DFT results

| Compound | Symmetry | Case | Theory | Remark | Calculated band-gap energy [eV] |
|---|---|---|---|---|---|
| Sc3Pd2Al4 | P-6 | - | HISS+SOC | - | 0.00 |
| C<sub>4</sub>H<sub>6</sub>AuF<sub>6</sub>N<sub>2</sub>P | Pa-3 | uniaxial [110] strain of +2% | HISS+SOC | doubtful: the cells may differ in a second way, such as a distortion that only some of them made, so their differences needn't come from the stated change | 6.06 |